DFT results

tetragonal MgNiPd$_2$ [P4/mmm] | r2SCAN | maximum ρλ over the transport axes 20.3 ×10⁻¹⁶ Ω m²
triclinic Ti$_4$V$_2$Mo$_5$ [P$\bar{1}$] | r2SCAN | maximum ρλ over the transport axes 18.5 ×10⁻¹⁶ Ω m²
orthorhombic Y$_2$PdPt [Pmn2$_1$] | r2SCAN | maximum ρλ over the transport axes 23.9 ×10⁻¹⁶ Ω m²
Y5CTe5 [C2/m] | r2SCAN+rVV10 | maximum ρλ over the transport axes 54.6 ×10⁻¹⁶ Ω m²
orthorhombic BaRh$_3$GeB [Cmcm] | r2SCAN | maximum ρλ over the transport axes 48.7 ×10⁻¹⁶ Ω m²
tetragonal TiIr$_3$Ga$_2$ [P4/mmm] | r2SCAN | maximum ρλ over the transport axes 14.5 ×10⁻¹⁶ Ω m²
orthorhombic Ca$_2$AlGe [Amm2] | r2SCAN | maximum ρλ over the transport axes 100 ×10⁻¹⁶ Ω m²
monoclinic In$_3$Ga$_2$Bi$_2$ [C2/m] | r2SCAN+rVV10 | maximum ρλ over the transport axes 17.8 ×10⁻¹⁶ Ω m²
tetragonal ordered IrIn$_{0.2}$Ga$_{0.8}$ [P4/mmm] | r2SCAN | maximum ρλ over the transport axes 17.0 ×10⁻¹⁶ Ω m²
monoclinic Ti$_3$Nb$_2$Mo [P2$_1$/m] | r2SCAN | maximum ρλ over the transport axes 16.0 ×10⁻¹⁶ Ω m²
CrFePd14 [P4/mmm] | r2SCAN | maximum ρλ over the transport axes 10.8 ×10⁻¹⁶ Ω m² | spin polarization of the current 2 %
tetragonal BaPd$_2$InGe [P4/nmm] | r2SCAN | maximum ρλ over the transport axes 25.3 ×10⁻¹⁶ Ω m²
orthorhombic ordered Ba$_{0.5}$Ca$_{0.5}$Mg$_5$ [Pmmm] | r2SCAN | maximum ρλ over the transport axes 19.9 ×10⁻¹⁶ Ω m²
orthorhombic Sc$_5$TiIn$_2$ [Amm2] | r2SCAN | maximum ρλ over the transport axes 44.7 ×10⁻¹⁶ Ω m² | spin polarization of the current -15 %
orthorhombic Sc$_{13}$Zr$_3$ [Amm2] | r2SCAN | maximum ρλ over the transport axes 40.7 ×10⁻¹⁶ Ω m² | spin polarization of the current 44 %
tetragonal K$_3$CuF$_7$ [P4/mbm] | r2SCAN | maximum ρλ over the transport axes 250 ×10⁻¹⁶ Ω m²
orthorhombic Pd$_5$AuAl$_6$ [Cmmm] | r2SCAN | maximum ρλ over the transport axes 10.3 ×10⁻¹⁶ Ω m²
orthorhombic Cu$_2$NiAl [Pmmn] | r2SCAN | maximum ρλ over the transport axes 9.89 ×10⁻¹⁶ Ω m²
rhombohedral Ir$_3$Ga$_4$ [R$\bar{3}$m] | r2SCAN | maximum ρλ over the transport axes 22.6 ×10⁻¹⁶ Ω m²
monoclinic Hf$_4$CN$_2$ [C2/m] | r2SCAN | maximum ρλ over the transport axes 23.5 ×10⁻¹⁶ Ω m²
rhombohedral SbAs$_2$P [R3m] | r2SCAN+rVV10 | maximum ρλ over the transport axes 81.4 ×10⁻¹⁶ Ω m²
Y2Pt4CuSb3 [P-4m2] | r2SCAN | maximum ρλ over the transport axes 31.1 ×10⁻¹⁶ Ω m²
monoclinic Nb$_2$IrTe$_6$ [C2/m] | r2SCAN+rVV10 | maximum ρλ over the transport axes 78.8 ×10⁻¹⁶ Ω m²
trigonal ordered Sr$_{0.5}$Ca$_{0.5}$ZnSi [P$\bar{3}$m1] | r2SCAN | maximum ρλ over the transport axes 148 ×10⁻¹⁶ Ω m²
trigonal Sr$_2$RuZn$_6$ [P$\bar{3}$m1] | r2SCAN | maximum ρλ over the transport axes 21.2 ×10⁻¹⁶ Ω m²
trigonal La$_2$MgZn$_6$ [P$\bar{3}$m1] | r2SCAN | maximum ρλ over the transport axes 13.6 ×10⁻¹⁶ Ω m²
MnP-type PdGe [Pnma] | r2SCAN | maximum ρλ over the transport axes 19.6 ×10⁻¹⁶ Ω m²
hexagonal BaCu$_2$In [P6$_3$/mmc] | r2SCAN | maximum ρλ over the transport axes 45.6 ×10⁻¹⁶ Ω m²
orthorhombic Ba$_2$Ag$_5$Al$_5$ [Amm2] | r2SCAN | maximum ρλ over the transport axes 32.1 ×10⁻¹⁶ Ω m²
tetragonal La$_2$Ni$_4$AuAs$_3$ [P$\bar{4}$m2] | r2SCAN | maximum ρλ over the transport axes 55.7 ×10⁻¹⁶ Ω m²
orthorhombic SrScCu$_{10}$ [Pmmm] | r2SCAN | maximum ρλ over the transport axes 17.6 ×10⁻¹⁶ Ω m²
tetragonal WRh$_4$Pt$_4$ [I4/mmm] | r2SCAN | maximum ρλ over the transport axes 7.89 ×10⁻¹⁶ Ω m²